Computed values

(La, P) co-doped rutile TiO$_{2}$ with 1 La and 1 P on Ti sites in 16 formula units, stress-free P1 phase, most stable arrangement tested, ideal rutile frame with a ≤ b, single-domain state at fixed strain and 0 K by PBEsol (remark: the same calculation in r2SCAN+rVV10 missed its lab check; the rutile cell is partly reconstructed; the rutile cell can't hold a distortion that may lower it; the cell is polar, so this may be a frozen ferroelectric's response; undoped rutile TiO2 comes out much too soft) => ΔD/(ε$_{0}$ ΔE) along c between E = ±1 MV/cm 104, ΔP$_{c}$ at 1 MV/cm (E ∥ c, stiffer sense) 7.75 μC/cm2, stored energy per unit volume at 1 MV/cm applied along c in the stiffer sense 3.73 J/cm³, ΔP$_{c}$ at 1 MV/cm (E ∥ c, softer sense) 10.57 μC/cm2, energy stored per unit volume at 1 MV/cm with the field along c in the more easily polarised sense 5.66 J/cm³
BaTiO$_{3}$/BaZrO$_{3}$ superlattice (perovskite structure, (110) orientation), 1 and 1 cation planes alternating, σ = 0, space group P4mm, pseudocubic a ≤ b, monodomain, T = 0 K, strain held fixed by PBEsol (remark: the same calculation in r2SCAN+rVV10 missed its lab check; the cell is polar, so this may be a frozen ferroelectric's response) => out-of-plane ε$_{r}$ between E = ±1 MV/cm 68.5, induced polarization P$_{ind}$ (1 MV/cm, E ⊥ layers) 5.98 μC/cm2, energy storage density at 1 MV/cm perpendicular to the layers 2.97 J/cm³
B1-MgO/B1-ZnO (111) superlattice, single P-3m1 domain at 0 K, 2 then 1 cation planes repeated, cell clamped at its stress-free dimensions, pseudocubic axes c ≥ b ≥ a by PBEsol (remark: not checked against measurements; r2SCAN+rVV10 misses the rise in permittivity seen in real (Be,Mg)O films) => out-of-plane ε$_{r}$ between E = ±1 MV/cm 12.9, induced polarization P$_{ind}$ (1 MV/cm, E ⊥ layers) 1.05 μC/cm2, energy storage density at 1 MV/cm perpendicular to the layers 0.53 J/cm³
perovskite BaZrO3 with 6 Hf for Zr in 8 formula units, one quasi-random cell, stress-free, space group Pmma, pseudocubic axes a ≤ b ≤ c, single domain at 0 K and fixed strain by PBEsol (remark: not checked against measurements; its symmetry isn't settled) => dielectric constant along b between fields of ±1 MV/cm 46.2, b-axis polarisation at 1 MV/cm relative to zero field 4.00 μC/cm2, stored energy density U under an electric field of 1 MV/cm along b 2.01 J/cm³
CaTiO$_{3}$/CaZrO$_{3}$ superlattice (perovskite structure, (111) orientation), single P21/c domain at 0 K, 3 then 1 cation planes repeated, cell clamped at its stress-free dimensions, pseudocubic axes c ≥ b ≥ a by r2SCAN+rVV10 with PBEsol's Born charges and ε∞ (remark: this method missed its lab check; r2SCAN+rVV10 overestimates undoped CaTiO3's permittivity) => out-of-plane ε$_{r}$ between E = ±1 MV/cm 105, induced polarization P$_{ind}$ (1 MV/cm, E ⊥ layers) 9.25 μC/cm2, energy storage density at 1 MV/cm perpendicular to the layers 4.49 J/cm³
rutile TiO2 with 1 Zn for Ti and 2 interstitial H in 16 formula units, lowest arrangement found, stress-free, space group P-1, the ideal rutile cell's axes a ≤ b, single domain at 0 K and fixed strain by r2SCAN+rVV10 with PBEsol's Born charges and ε∞ (remark: this method missed its lab check; the rutile cell can't hold a distortion that may lower it; functionals disagree on whether it's polar; undoped rutile TiO2 comes out much too soft) => ΔD/(ε$_{0}$ ΔE) along c between E = ±1 MV/cm 207, field-induced polarization at 1 MV/cm along the c axis 18.26 μC/cm2, stored energy density U under an electric field of 1 MV/cm along c 7.81 J/cm³
anatase TiO$_{2}$ supercell of 16 formula units with 2 In and 1 W substituting for Ti, most stable of the configurations tested, unstressed C2 structure, axes as in ideal anatase with a ≤ b, single-domain constant-strain values at 0 K by LDA (remark: the same calculation in r2SCAN+rVV10 missed its lab check; the cell is polar, so this may be a frozen ferroelectric's response) => dielectric constant along b between fields of ±1 MV/cm 69.5, field-induced polarization at 1 MV/cm along the b axis, for the stiffer field polarity 4.72 μC/cm2, dielectric energy density at 1 MV/cm applied in the less easily polarised sense of the b axis 2.15 J/cm³, ΔP$_{b}$ from 0 to 1 MV/cm (E ∥ b, softer sense) 7.42 μC/cm2, stored energy density at 1 MV/cm along the b axis for the softer field polarity 2.26 J/cm³